Simulation summary

| Formula | Space group | System | Functional | Remark | Result |
|---|---|---|---|---|---|
| zinc-blende GaAs | F-43m | Ti on Ga's site, in its lowest form at each charge | HSE06 | a charge isn't stable at this strain | strain-induced change in formation energy of the defect in charge state -1 with the Fermi level at the valence band maximum, most favourable orientation, (001) biaxial strain of +2% -235 meV |
| Si (silicon) | - | nickel-boron pair (Ni_i–B_Si), in its lowest form at each charge | HSE06 | it may have changed its form | strain-induced change in formation energy of the defect in charge state -1 with the Fermi level at the valence band maximum, most favourable orientation, (001) biaxial strain of +2% 3 meV |
| C | Fd-3m | Ru on C's site, in its lowest form at each charge | HSE06 | a charge isn't stable at this strain | strain-induced change in formation energy of the defect in charge state +1 with the Fermi level at the valence band maximum, most favourable orientation, (001) biaxial strain of +2% -1040 meV |
| MgO (magnesium oxide) | - | sulfur substitutional on oxygen (S_O), in its lowest form at each charge | HSE06 | the supercell may bias an open shell's anisotropy; a charge isn't stable at this strain; not checked against measurements | strain-induced change in formation energy of the defect in charge state +1 with the Fermi level at the valence band maximum, most favourable orientation, (001) biaxial strain of +2% -389 meV |